First-principles data

Crystal, Method, Remark, Migration energy of the Co–vacancy pair on Ru sites along [11̄00] [eV], Migration energy of the Co–vacancy pair on Ru sites along [112̄3̄] [eV], Barrier to cobalt migration by an interstitial or interstitialcy mechanism along [11̄00] [eV], Barrier to cobalt migration by an interstitial or interstitialcy mechanism along [112̄3̄] [eV]
Co diffusion along the (11-22)[1-100] symmetric tilt grain boundary in hcp Ru, r2SCAN meta-GGA, this method missed its lab check, 1.90, 1.25, 2.79, 2.50